- MgGaAlSeS2Te in P1, +0.8% biaxial strain in the (001) plane: r2SCAN meta-GGA (remark: without LO-TO splitting) highest optical phonon frequency at Γ 433 cm⁻¹
- Zr2NbRuN4 in Pmm2: PET-OMat-S (machine-learned potential) ΔH_f -1.01 eV/atom
- ordered Sn3Te0.5Se1.5 in Amm2: rVV10 theoretical VBM–CBM gap 0.00 eV
- ordered HfRhAs0.5P0.5 in P-4m2: DFT (PBEsol) (remark: without LO-TO splitting) highest optical phonon frequency at Γ 272 cm⁻¹
- Nb6InSn in Pm-3, ε_[001] = +2%, uniaxial: r2SCAN meta-GGA V/N 18.8 Å^3/atom
- 1T-tantalum(IV) telluride in P-3m1: HSE06+D3(BJ) softest optical mode frequency at q = 0 (negative if unstable) 124.2 cm⁻¹
- Mn3HgS3Te in Pmm2: optB86b-vdW (remark: not the ground state; doubtful: it includes the strain energy of another functional's geometry) ΔH_f -0.29 eV/atom
- WOBr3 (tungsten(V) oxytribromide) in C2/m, ε_[100] = -2%, uniaxial: r2SCAN meta-GGA average DOS within approximately ±0.2 eV of the Fermi level 0.864 states/eV per atom
- HgGa4As4Te in R3m: DFT (PBEsol) softest optical mode frequency at q = 0 (negative if unstable) 15.13 cm⁻¹
- VSeTe in P3m1: mBEEF average DOS within approximately ±0.2 eV of the Fermi level 0.573 states/eV per atom, ⟨v_F⟩ 2.492 10⁵ m/s, spin polarization near E_F 73.15 %, largest single-site spin moment (m_max) 1.711 μB
- chalcopyrite beryllium silicon nitride, under biaxial strain of +1% in the (110) plane: r2SCAN meta-GGA E_strain 2.820 meV atom⁻¹, mean in-plane stress (negative in compression) 5.710 GPa
- Rh4As4SO3 in Cm: TASK theoretical lowest direct bandgap 0.897 eV
- Hf4S5Te3 in P3m1: HSE06 hybrid DFT average DOS within approximately ±0.4 eV of the Fermi level 0.179 states/eV per atom
- ordered Sn0.4Ge0.6Se0.4Te0.6 in Cm: PET-OMat-S (machine-learned potential) ΔH_f -0.21 eV/atom
- Ca6SnO8 in Fm-3m: LDA+U direction-averaged hole mass m_h (harmonic mean) 1.040 m_0
- AgYGaSn in Pmmm: MACE-MPA-0 (machine-learned potential) V/N 22.1 Å^3/atom